Simulation summary

NO adsorption complex on Si0.5Ge0.5(100)-(2x1) at an hydrogen coverage of one atom per dimer atom, coverage 0.82 per nm², reacted: its N on 1 Ge and 1 Si, inserted into a surface bond, and in the surface 1 Ge-Si bond opened
functional: HSE06-D3//r²SCAN+rVV10
remark: not checked against measurements; one random arrangement of the alloy; other products may be lower
reactive adsorption energy from the gas (negative if exothermic): -0.92 eV

initially unpassivated copper (111) surface with sulfur adsorbed to an areal density of 4.6 atoms/nm², periodic surface cell, 0.66 nm² in area
functional: r²SCAN+rVV10
remark: from a provisional projection
mean ICOHP of the intact back bonds to Cu before the modification (surface Cu bonded to 1 S of the added atoms): -0.86 eV
mean ICOHP of the intact back bonds to Cu after the modification (surface Cu bonded to 1 S of the added atoms): -0.77 eV

hydroxylated wurtzite ZnO(0001) (5.6 bridging OH/nm²), band of the bend of OH bonded to three Zn (the lower in wavenumber of 2 such; one mode per cell) at the reacting site before the step O-H* + SiMe3(NMe2) → O-SiMe3* + HNMe2, computational cell 1.1 nm² in area
functional: PBEsol
remark: not checked against measurements; the slab has an unscreened polarization field; less sure, as it couples to atoms that were held; rough, from few k-points
infrared intensity (per cell, summed over both in-plane directions): 280 km/mol

the gas-phase dissociation SnMe3(GeH3) → SnMe2(GeH3) + CH3
functional: B2GP-PLYP-D3(BJ)//ωB97X-D3(BJ)
remark: not checked against measurements
bond dissociation energy at 0 K: 2.85 eV

anatase-type TiO2 doped with 2 Ti-site V and 2 O-site N per 8 formula units, most stable of the configurations tested, unstressed, P21 space group, axes in the ideal anatase setting with a ≤ b
functional: PBEsol on r²SCAN+rVV10 geometries
remark: not checked against measurements
mean Born effective charge of O along a: -3.06 e
mean Born effective charge of O along b: -3.06 e
mean Born effective charge of O along c: -2.95 e
mean Born effective charge of N along a: -2.77 e
mean Born effective charge of N along b: -2.77 e
mean Born effective charge of N along c: -1.96 e

the aqueous cleavage of the Si-O bond of Si(OH)3-OSi(OH)F2 (a cluster model of SiO2) by OH⁻, 3 further explicit waters, etchant at 1 mol/L, associative path
functional: LC-ωPBE-D3(BJ)/SMD//B3LYP-D4
remark: this method missed its lab check
Gibbs energy of the reactant complex relative to the separated reactants (25 °C): -44.2 kJ/mol
Gibbs energy of the first transition state relative to the separated reactants (Si-O forms and 2 H transfers, 25 °C): 20.4 kJ/mol
Gibbs energy of the intermediate relative to the separated reactants (adduct, 25 °C): -17.6 kJ/mol
Gibbs energy of the second transition state relative to the separated reactants (Si-O breaks, 25 °C): 6.7 kJ/mol
Gibbs energy of the product complex relative to the separated reactants (25 °C): -37.0 kJ/mol

GaN (wurtzite), Y content 33.3% of cation sites, relaxed lattice parameters and positions (zero stress), one Ga32Y16N48 SQS, no configurational averaging
functional: r²SCAN+rVV10
mean Bader charge of Ga: 1.61 e
mean Bader charge of Y: 1.98 e
mean Bader charge of N: -1.74 e

amorphous In-Ga-Zn oxide (In:Ga:Zn = 5:1:6), Zn atom (bonded to 5 O; 3.45 Å from the defect) at an O vacancy (charge +2; the missing O was bonded to 2 In and 2 Zn; nearest metals Zn at 2.0 Å, Zn at 2.4 Å, In at 2.4 Å, In at 2.7 Å and Zn at 3.0 Å)
functional: LAK on r²SCAN geometries
remark: such values missed their lab check; a learned potential made the glass
quadrupole coupling C_Q of ⁶⁷Zn: -18.8 MHz

amorphous indium-gallium oxide (3:1 In:Ga), O atom (bonded to 3 In at 2.11 to 2.22 Å), pristine, quenched model 4
functional: LAK on r²SCAN geometries
remark: such values missed their lab check; a learned potential made the glass
quadrupole coupling C_Q of ¹⁷O: 3.56 MHz

H_i in an a-Al2O3 stack with TiN(001) electrodes on both sides, at interface 1, 1.1 Å away from the last atomic plane of the electrode, 8.6×10¹³ cm⁻²
functional: LAK
remark: one site in one model
number of Bader electrons that the electrode gains from the defect: 0.32
Bader charge of the H atom: 0.35 e

oxygen vacancy with 2 incorporated chlorine atoms near the interface of amorphous Al2O3 on amorphous InGaZnO4, z = 0.2 Å into amorphous InGaZnO4, with z = 0 at interface 1
functional: HSE06
remark: one site in one model; this method missed its lab check
transition level above valence band of amorphous InGaZnO4 (+2/0): 1.53 eV

gaseous ZrCl2(NMe2), name: dichloro(dimethylamido)zirconium
functional: ωB97M-V//ωB97X-D3(BJ)
Zr 4d share of the orbital emptied by vertical ionization: 69 %
Zr 5s share of the orbital emptied by vertical ionization: 26 %
share of the orbital emptied by vertical ionization that lies outside the free atoms' occupied shells: 4 %
root-mean-square radius of the orbital emptied by vertical ionization: 1.6 Å